When ZnCd2In3P3Se3 (Cm) is calculated with PET-MAD-S 1.6 (machine-learned potential), the K0 is 58 GPa.

When SrRh2B2 (Fddd) is calculated with r²SCAN+D3(BJ)-ATM, the mean density of states in a window of roughly ±0.2 eV centred on EF is 0.181 states/eV per atom.

When the BaMgAu2Zn2 (10-10) surface (P-3m1) (slab thickness = 15.6 Å) is calculated with HSE06 hybrid DFT, the theoretical energy band gap is 0.00 eV.

When the HfZrC (11-20) surface (P3m1) (slab thickness = 6.5 Å) is calculated with HISS, the theoretical energy band gap is 0.00 eV.

When the Ga_Y^{×} defect in Y2AgCu4Ga3 (P-4m2) (supercell of 30 atoms) is calculated with HISS, the mean density of states in a window of roughly ±0.4 eV centred on EF is 0.380 states/eV per atom.

We ran r2SCAN meta-GGA on the NiCu5 (10-10) surface (P-3m1) (slab thickness = 4.3 Å) and found that its workfunction is 4.60 eV.

We ran HSE06 hybrid DFT on a neutral Au-on-Ag antisite (site 6 of 7) in AuAg14Zn (Amm2) (32-atom cell) and found that its mean density of states in a window of roughly ±0.4 eV centred on EF is 0.216 states/eV per atom.

When La3AuO6 (P2/m) is calculated with r2SCAN meta-GGA, the photon energy at which the absorption coefficient reaches 10 μm⁻¹ is 3.489 eV, the spectral reflectance at 589 nm is 16.56 %, the refractive index n (λ = 589 nm) is 2.372, the optical extinction coefficient at a wavelength of 589 nm is 0.001, the refractive index n (λ = 193 nm) is 2.292 and the optical extinction coefficient at a wavelength of 193 nm is 0.998.